Calculated properties

According to r2SCAN ΔSCF, an O atom (neighbours Ga at 1.85 Å (which has 4 O), Zn at 1.94 Å (4 O), Ga at 1.95 Å (5 O)) in amorphous InGaZnO4 (defect-free, quenched sample 8) (remark: not checked against measurements; a learned potential made the glass) has an O 1s chemical shift in binding energy, referenced to the average of all O sites in the defect-free film of -0.45 eV.